When MnCo2Sn [Fm-3m] (+0.5% biaxial strain in the (111) plane) is calculated with DFT-PBEsol, the calculated band gap is 0.00 eV.
When CoRh2Pd2 [I4/mmm, no. 139] is calculated with DFT-PBEsol, the mean atomic volume is 13.3 Å^3/atom.
We ran DFT-r2SCAN on ordered AlSb0.6As0.4 [C2, no. 5] and found that its ⟨d_NN⟩ (Sb site, 4-fold coordination) is 2.663 angstrom.
We ran AM05 on ordered SrZr0.75Ti0.25O3 [P4/mmm, no. 123] (P = 2 GPa) and found that its electron band mass is 0.69 m0.
When Mn3Ni5 [Cmmm, no. 65] (uniaxially strained by +2% along [010]) is calculated with DFT-PBEsol, the unit-cell edge length a is 6.540 angstrom, the unit-cell parameter b is 7.466 angstrom, the cell length c is 3.720 angstrom, the ρ_calc is 8.380 g/cm^3, the average nearest-neighbor distance is 2.441 angstrom and the shortest bond length from Ni to its first coordination sphere is 2.400 angstrom.
When BaNpO3 [Pm-3m] is calculated with DFT-PBEsol, the longitudinal sound velocity v_l (polycrystalline) is 4.939 km/s, the transverse sound velocity v_t of the polycrystalline aggregate is 2.580 km/s and the Debye temperature derived from elastic moduli is 336.6 K.
We ran DFT (LDA) on Cs2LiInCl6 [Fm-3m, no. 225] (in the Cs2LiFeCl6 lattice) and found that its electron band mass is 0.47 m0.
We ran evGW0@r2SCAN on La2Te2S [R-3m, no. 166] and found that its calculated band gap is 2.20 eV.
When Co2PtPd [Pmmm, no. 47] (in the Co2PtCu lattice) is calculated with DFT (LDA), the orbital contribution to the magnetic moment of the most magnetic element is 0.064 μ_B.
When In5Al2N3As4 [R3m, no. 160] is calculated with PET-OMAD-S (machine-learned potential) (remark: without LO-TO splitting), the highest Γ-point phonon frequency is 530 cm⁻¹.
We ran BLYP on HfTi2P4 [Immm, no. 71] (remark: doubtful: it includes the strain energy of another functional's geometry) and found that its formation energy from the elements is -0.70 eV atom⁻¹.
We ran r2SCAN+rVV10 on ordered MgGeSe1.5Te1.5 [Cm, no. 8] and found that its unit-cell edge length a is 17.15 angstrom, its unit-cell parameter b is 4.071 angstrom, its cell length c is 7.696 angstrom, its ρ_calc is 5.042 g/cm^3, its average nearest-neighbor distance is 2.637 angstrom and its β (conventional cell) is 94.26 degrees.
When Heusler Co2MnGa [Fm-3m, no. 225] is calculated with PBEsol+DMFT, the largest local d moment surviving at long times in the paramagnet is 3.238 μ_B and the maximum instantaneous local moment of a d shell is 3.461 μ_B.
We ran sX-LDA on HfTaNb [P3m1, no. 156] and found that its electronic DOS in a window of about ±0.2 eV centered on the Fermi energy is 1.097 states/eV per atom and its average Fermi velocity is 3.584 10⁵ m/s.
When CaB2Te4 [I4/m, no. 87] is calculated with DFT-PBEsol, the mean atomic volume is 26.6 Å^3/atom.
When SrScNi2Ga2 [P-3m1, no. 164] is calculated with r2SCAN+rVV10, the formation energy from the elements is -0.53 eV atom⁻¹.